Calculated properties

C₄H₅O₃F₃ [P1̄, No. 2] | r2SCAN+rVV10 | theoretical smallest direct band-gap energy Eg,dir: 5.52 eV
NdPrCs₂S₄ [P2/m, No. 10] | HSE06 (remark: 4f levels left out) | theoretical smallest direct band-gap energy Eg,dir: 3.00 eV
Ga₂MgLiBr₅ [Cmc2₁, No. 36] | HSE06 | theoretical smallest direct band-gap energy Eg,dir: 3.32 eV | theoretical band gap including spin-orbit coupling: 2.86 eV
CrRb₂Cl₃F [Immm, No. 71] | HSE06 | theoretical smallest direct band-gap energy Eg,dir: 3.23 eV
ZrSrK₂Te₄ [P2/m, No. 10] | HSE06 | theoretical smallest direct band-gap energy Eg,dir: 0.85 eV | theoretical band gap including spin-orbit coupling: 0.64 eV | theoretical Eg^dir (with SOC): 0.64 eV
LiCrVP₄O₁₄ [P1, No. 1] | HSE06 | theoretical smallest direct band-gap energy Eg,dir: 2.66 eV
RhPrO₃ [Pnma, No. 62] | HSE06 (remark: 4f levels left out) | theoretical smallest direct band-gap energy Eg,dir: 2.20 eV
Ta₄S₉Br₈ [I4mm, No. 107] | HSE06 | theoretical smallest direct band-gap energy Eg,dir: 1.87 eV | theoretical band gap including spin-orbit coupling: 1.80 eV | theoretical Eg^dir (with SOC): 1.85 eV